DFT results

crystal & symmetry & system & method & remark & result & experiment \\
\hline
alpha-zirconium & - & (20$\bar{2}$1)-oriented surface & r2SCAN & - & specific surface energy 1.8 J/m^2 & Zr (α (hcp), P63/mmc): mean surface energy 1.9 J/m² \\
Mg12Cd4Te15S & R3m & - & HSEsol & - & average volume per atom 33 Å3/atom & - \\
Ba$_2$NiUO$_6$ & Fm$\bar{3}$m, no. 225 & - & r2SCAN & the magnetic order is undecided & net magnetic moment μ 0.0 Bohr magnetons per atom & - \\
CaAl2Si2-type BaMg2As2 & P-3m1 & - & r2SCAN+rVV10 & - & calculated density 4.17 g/cm3; energy relative to competing phases -127 meV atom⁻¹; cohesive energy E$_c$ 3.55 eV per atom & - \\
Sc$_4$Fe$_4$Ge$_7$ & I4/mmm, no. 139 & - & r2SCAN & - & average energy of a set of vacancies 1.15 eV & - \\
CaGeN & P4/nmm & - & r2SCAN+rVV10 & - & incompressibility 93 GPa & - \\
ZrV3O9 & P-1 & - & r2SCAN+U & - & average volume per atom 15 Å3/atom & - \\
InGa$_2$AlO$_6$ & Cm, no. 8 & - & HSE06 & - & average volume per atom 11 Å3/atom & - \\
ThIrSi3 & I4mm & (112) surface & r2SCAN & - & specific surface energy 1.4 J/m^2 & - \\
KCdI3 & C2/c & - & r2SCAN+U, scaled to measurement & - & Mn²⁺ emission energy (r2SCAN+U) 2.31 eV & - \\
Ag$_8$Hg$_{16}$In$_7$RhSe$_{32}$ & P1, no. 1 & nonmagnetic calculation & r2SCAN+rVV10 & - & calculated density 7.00 g/cm3; cohesive energy E$_c$ 2.62 eV per atom; DOS at the Fermi level 0.018 per eV per atom & - \\
cubic perovskite barium zirconium oxide & - & - & HSE06 & - & net magnetic moment μ 0.0 Bohr magnetons per atom & - \\
epsilon1-Cu3Ge & Pmmn & (100) surface & r2SCAN & - & E$_{vac}$ − E$_F$ 4.8 eV & Cu3Ge (ε1 (orthorhombic), Pmmn): work function 4.47 eV (film, epitaxial on c-plane sapphire, twinned, average over surface, KPFM) \\
TbCoGe & Pnma & (101) surface & RPBE & - & hydrogen adsorption energy calculated with the RPBE functional -0.84 eV & - \\
Y$_3$BiS$_6$ & P2$_1$/m, no. 11 & - & HSE06 & - & calculated minimum direct band gap 2.09 eV; calculated SOC-corrected band gap 1.76 eV & - \\
TaMoB$_3$ & Cmcm, no. 63 & - & r2SCAN & - & average volume per atom 10 Å3/atom & - \\